Calculated properties

[DFT (r2SCAN)] SnPdTm (Pnma): theoretical density = 10.22 g cm⁻³, formation energy with respect to competing phases = 18 meV atom⁻¹, electronic DOS g(EF) = 0.37 per eV per atom
[r²SCAN+rVV10 with the gap of HSE06, with independent particles] rhombohedral molybdenum disulfide: k_film(365 nm) = 2.35, 365 nm refractive index (RI) of the film = 3.87
[DFT (r2SCAN)] Cu2B2SeS3 (C2): electronic dielectric constant = 8.08, minimum optical phonon frequency at q = 0 = 90 cm⁻¹, maximum zone-center phonon frequency with LO-TO splitting = 669 cm⁻¹, average polar-mode frequency ⟨ω⟩ = 388 cm⁻¹
[DFT (r2SCAN)] BeZn3S4 (P63mc), temperature: 300: lattice thermal conductivity along [001] at 300 K obtained by solving the BTE with r2SCAN force constants = 19.37 W/m·K, lattice thermal conductivity enhancement on isotopic purification at 300 K (r2SCAN) = 6.1 %
[DFT (r2SCAN)] PdSc2Ge3 (P63/mmc): mean Pd 3d5/2 core-level shift due to screening = 0.70 eV
[phonons at Γ and the response to a field (r²SCAN+rVV10)] PbSnS2 (P21/c), temperature: 600, bands: hse06, carriers: electrons, doping: 19: DC dielectric constant specified in the AMSET settings = 32.6, effective polar-mode energy Epo = 30 meV
[G0W0@PBEsol] Al2GaC (P3m1), start: PBEsol: PBEsol+G0W0 quasiparticle lifetime of electrons 2 eV above the Fermi level = 16.4 fs, inelastic mean free path λ for electrons at 2 eV from one-shot GW with a PBEsol starting point = 17.1 nm, hole lifetime at 2 eV (G0W0 on PBEsol) = 8.8 fs, hole IMFP at 2 eV from PBEsol-based G0W0 = 6.2 nm, inelastic mean free path λ for electrons at 5 eV from one-shot GW with a PBEsol starting point = 3.0 nm
[DFT (r2SCAN)] layered perovskite In2La2BaO7: bulk elastic modulus = 135 GPa
[linear response in r²SCAN] Y3CS (C2), spin-orbit: if heavy: λep (r2SCAN, with any SOC correction) = 0.27
[DFT (PBEsol)] ScLuSe2 (P4/mmm): theoretical density = 7.61 g cm⁻³, formation energy with respect to competing phases = 23 meV atom⁻¹, electronic DOS g(EF) = 0.55 per eV per atom
[DFT (r2SCAN)] SnAuCa (211) (F-43m) (remark: perhaps lowered by a distortion): surface energy σ = 0.86 J/m2
[DFT (r2SCAN)] Mg3B2O2 (R-3m): r2SCAN pairing gap variation over the Fermi surface, with spin-orbit correction if any = 161 %, r2SCAN London penetration depth λL in the clean limit, including any SOC correction = 68 nm, ξ0 (clean limit, r2SCAN + any SOC correction) = 47 nm, r2SCAN λ⟨ω²⟩ with spin-orbit correction where applied = 2912 meV², r2SCAN logarithmically averaged phonon energy ħω_log, with the spin-orbit coupling correction if any = 61.1 meV
[DFT (r2SCAN)] AgCs4PO4 (P21/c): V/N = 26.4 Å^3/atom
[r²SCAN+rVV10] InK6P2 (I4/mcm): V/N = 51.9 Å^3/atom
[r²SCAN+U] Co2BeO4 (Fd-3m): shear modulus G = 148 GPa, Young's modulus E = 371 GPa
[DFT (r2SCAN)] pyrite-type tin dioxide: max. principal κL (300 K, BTE, r2SCAN) = 19.92 W/m·K